First-principles data

| compound | space group | theory | result |
|---|---|---|---|
| Ge1 Mg1 O5 Sn1 | C2/c, monoclinic | r2SCAN | electric field gradient (EFG) Vzz at germanium nuclei -3.87 ×10²¹ V/m²; (Vxx − Vyy)/Vzz at the Ge site 0.40; Ge quadrupolar coupling magnitude 18.3 MHz; Ge NQR frequency ν_NQR (highest line) 3.02 MHz |
| Mn₂RuRh intermetallic | P4/mmm, tetragonal | r2SCAN | dip position in the reflection spectrum 420 nm; reflectivity at the bottom of the spectral dip 49 % |
| nickel oxide Ni₁₅O₂₈ | P-1, triclinic | r²SCAN+U | electron band mass 2.40 m_e |
| BaLa₅Sn₃ intermetallic | P6₃/mcm, hexagonal | r2SCAN | average Ba Bader charge 0.87 e; average La Bader charge 0.97 e; average Sn Bader charge -1.90 e |
| ordered Hf₀.₇₅Ti₀.₂₅O₂ | P-1, triclinic | r2SCAN | bulk modulus B 176 GPa |
| Ca1 Ni1 O7 P2 | P-1, triclinic | r²SCAN+U | electron DOS effective mass 29 m_e; effective density of states in the conduction band at 300 K 4e+21 cm⁻³; separation between the lowest conduction band and the next one of the same spin 0.02 eV; effective mass of a hole (m*h) 16 m_e; hole density-of-states effective mass 12 m_e; effective density of states in the valence band at 300 K 1.1e+21 cm⁻³ |
| cesium rubidium molybdenum fluoride CsRb₂MoF₆ | P2₁/c, monoclinic | r²SCAN+U | Cs 5p electron count per atom (filled states) 5.9; DOS-weighted average of E − E_VBM over occupied Cs 5p states -7.65 eV; Rb 4p electron count per atom (filled states) 6.0; DOS-weighted average of E − E_VBM over occupied Rb 4p states -10.03 eV; Mo 4d electron count per atom (filled states) 3.9; DOS-weighted average of E − E_VBM over occupied Mo 4d states -2.34 eV |
| Br3 Cu1 I1 | P-1, triclinic | r²SCAN+rVV10 shifted to the HSE06 gap | refractive index extrapolated to infinite wavelength 2.73; high-frequency dielectric constant 7.45; refractive index at 589 nm 1.95; long-wavelength birefringence 1.958; birefringence at 589 nm 1.515; lowest photon energy with direct absorption coefficient α_dir ≥ 1 μm⁻¹ 1.38 eV |